Formula, System, Functional, max. Cu restoring force [eV/Å], Displacement of Cu along the outward surface normal at the maximum restoring force [Å], Polar ejection angle θ as the Cu clears the surface [deg], Lateral kinetic energy of the Cu atom as it clears the surface [eV], Instantaneous kinetic energy of the substrate atoms as the Cu breaks clear [eV], Displacement of the most displaced slab atom as the copper atom clears the surface [Å]
clean Cu(111) + 4.6 H/nm², "recoil ejection of Cu from the surface, one trajectory following a 5.359 eV push of Cu directly away from the surface along its normal, 9 Cu-Cu and 2 Cu-H bonds holding it, 0.91 Å beneath the uppermost atom, 0.66 nm² cell at 0 K", r²SCAN molecular dynamics, 2.28, 2.63, 9, 0.01, 0.29, 0.89